Simulation summary

r²SCAN+rVV10 predicts that Li3Cu2Cr5Se10 (space group R3m) (element: Cu) has a mean binding energy of copper in the compound of 0.33 eV atom⁻¹, a relative volume increase over the lattice with all copper extracted of 7.7 %, an energy of the fully Cu-extracted structure relative to competing phases of 26 meV per atom, an average Cu binding energy of 0.33 eV and an energy above hull after full Cu removal of 26 meV per atom.